Simulation summary

[EAM (force field)] Co₂PdNi(100) surface (space group I-4m2), film thickness 5.4 Å: surface formation energy = 1.85 J m⁻²
[r2SCAN+D3(BJ)] Pt₈Ag (space group I4/mmm), neutral platinum monovacancy (V(Pt)) (next to 10 Pt), calculated in a cell of 27 atoms: density of states within about 0.4 eV of the Fermi energy = 1.128 states/eV per atom
[r2SCAN] Ag₂Al (space group P4/nmm), copper replacing silver (Cu(Ag)) (next to 12 Ag), 1/16 substitution: unit-cell edge length a = 2.872 Å, unit-cell edge length c = 12.07 Å, average of the 12 shortest interatomic distances from the doping site = 2.862 Å, ΔV_atom/V_atom = -1.371 %
[r2SCAN+SOC] TaNb3Mo (space group P-1): density of states within about 0.4 eV of the Fermi energy = 1.066 states/eV per atom
[HSE06] Rb₂CdCl₂Br₂ (space group I4/mmm): unit-cell edge length a = 5.293 Å, unit-cell edge length c = 17.05 Å, mass per unit volume = 3.574 g/cm3, mean nearest-neighbour (NN) spacing = 2.911 Å, minimum interatomic distance = 2.647 Å
[PET-OMat-S (machine-learned potential)] V13W3 (space group Amm2), Nb substituting for W (next to 12 V and 2 W), 1 in 6: substitutional energy = 0.47 eV
[r2SCAN+rVV10] YScMn₂CSi₂(010) surface (space group Cm), film thickness 7.4 Å: surface formation energy = 2.20 J m⁻²
[HISS] MgO(11-20) surface (space group P6₃mc), film thickness 8.1 Å (remark: doubtful: it includes the strain energy of another functional's geometry): surface formation energy = 1.49 J m⁻² [experiment: MgO (phase not stated): surface energy 1.2 J/m² (single crystal, 77 K, approximate mean effective surface energy to initiate cleavage, pre-cracked and tested at -196 C, double-cantilever beam cleavage)]
[HSEsol] CaPb₂O₂Cl₂, antimony replacing lead (Sb(Pb)) in a sheet, 1/10 substitution (remark: doubtful): electron affinity (EA) = 3.07 eV
[PBEsol] Y₂GaSi₂ (space group P4/mbm), zinc replacing gallium (Zn(Ga)), 1/6 substitution: substitutional energy = 0.08 eV
[vdW-DF3-opt2] Zn₄SSe₂Te(11-20) surface (space group R3m), film thickness 8.0 Å: calculated minimum direct energy gap = 1.665 eV
[rSCAN] MoSe₃ (space group Cmcm) (remark: doubtful: it includes the strain energy of another functional's geometry): formation energy from the elements = -0.11 eV atom⁻¹
[PBEsol] Hf₂In₄Ga (space group P4/mbm), neutral gallium monovacancy (V(Ga)), calculated in a cell of 28 atoms: density of states within about 0.4 eV of the Fermi energy = 0.581 states/eV per atom
[BLYP] Ni₄AgAl₅ (space group P4/mmm), neutral silver monovacancy (V(Ag)), calculated in a cell of 40 atoms: density of states within about 0.4 eV of the Fermi energy = 0.361 states/eV per atom
[rev-vdW-DF2] Ge₂SSe (space group Pmc2₁), sheet, 2-layer (remark: doubtful): m_e* = 1.68 m_e
[r2SCAN] TaRuCoGa (space group F-43m), neutral ruthenium monovacancy (V(Ru)), calculated in a cell of 32 atoms: density of states within about 0.4 eV of the Fermi energy = 0.380 states/eV per atom, spin polarisation near the Fermi level = 76.13 %, M_tot per cell = 6.004 Bohr magnetons, maximum site-projected spin moment = 1.138 Bohr magnetons
[MS2] FeZn₂Al₆ (space group P-62m): density of states within about 0.4 eV of the Fermi energy = 0.389 states/eV per atom
[PBEsol] Hf₆Fe₅Ni(001) surface (space group Immm), film thickness 13.2 Å: mean nearest-neighbour (NN) spacing = 2.613 Å, extent of the slab's atomic coordinates along the surface normal = 11.08 Å, minimum interatomic distance = 2.502 Å
[rMS-RPBEl] Ta₄NiP (space group P4/mcc): density of states within about 0.4 eV of the Fermi energy = 0.708 states/eV per atom
[PBEsol] Sc₈CN₃ (space group R-3m), tantalum replacing scandium (Ta(Sc)) (next to 3 N), 1/16 substitution: density of states within about 0.4 eV of the Fermi energy = 0.665 states/eV per atom
[r2SCAN] In₂Te(010) surface (space group Cmcm), film thickness 6.5 Å: density of states within about 0.2 eV of the Fermi energy = 0.343 states/eV per atom
[HSE06] Ir₄Sb₄SeS₃ (space group R3): mixing energy relative to IrSbSe and IrSbS in the P213 structure = 9.084 meV atom⁻¹
[r2SCAN+SOC] Au8AgZn5 (space group I-4), Mg substituting for Zn (site 1 of 2), 1 in 10: substitutional energy = -0.51 eV
[r2SCAN] Nb₂Si(101) surface (space group I4/mcm), film thickness 7.8 Å: surface formation energy = 2.50 J m⁻²
[r2SCAN] LaAu3Ge (space group Cm), (010) surface, 13.0 Å film: work function = 4.12 eV
[HSE06] Mg₃Ga₂Si₃N₈ (space group P-4), neutral magnesium monovacancy (V(Mg)) (site 2 of 2), calculated in a cell of 32 atoms: calculated maximum gap around the Fermi energy = 1.622 eV, calculated HOMO-LUMO gap = 1.382 eV, M_tot per cell = 2 Bohr magnetons, maximum site-projected spin moment = 0.364 Bohr magnetons
[LDA] SnGe2Se2Te (space group P3m1), Sb substituting for Ge (site 2 of 4), 1 in 12: substitutional energy = 0.57 eV
[HSE06] Mg₇In₂ (space group P-31m) (remark: doubtful: it includes the strain energy of another functional's geometry): formation energy from the elements = -0.05 eV atom⁻¹
[PBEsol] MgMnAu₂(110) surface (space group Fm-3m), film thickness 9.0 Å (remark: doubtful): density of states within about 0.2 eV of the Fermi energy = 0.496 states/eV per atom
[WC] Li₂CdSiO₄ (space group Pmn2₁), bismuth replacing silicon (Bi(Si)), 1/4 substitution: M_tot per cell = 0.937 Bohr magnetons, maximum site-projected spin moment = 0.142 Bohr magnetons
[HSE06] GaAl₃As₄ (space group P3m1): calculated maximum gap around the Fermi energy = 1.981 eV, calculated HOMO-LUMO gap = 1.981 eV [experiment: Ga0.25Al0.75As (alloy, F-43m): band gap 2.0 eV (300 K, indirect, Schottky barrier photoresponse)]
[HSE06] Fe₁₆IrAu (space group C2/m): density of states within about 0.4 eV of the Fermi energy = 0.388 states/eV per atom, spin polarisation near the Fermi level = -44.14 %, maximum site-projected spin moment = 3.070 Bohr magnetons